AgHg2BS4 (space group Pmn21, #31), phosphorus substituting for sulfur (PS)
functional: r2SCAN, against HSE06's band edges
donor CTL below the CB minimum: 0.84 eV
distance of the deepest charge transition level from the closer band edge: 0.81 eV
acceptor level above the VBM: 0.81 eV
classical carrier capture barrier ΔEb: 0.34 eV
acceptor-related photoluminescence band maximum ħω_max: 0.63 eV